{"formula": "hexagonal Co2Ta9S6", "sg": "P-62m", "xc": "DFT-r2SCAN", "net spin moment [μB/atom]": 0.00}
{"formula": "tetragonal PaSbTe", "sg": "I4/mmm", "xc": "r2SCAN+rVV10", "net spin moment [μB/atom]": 0.00}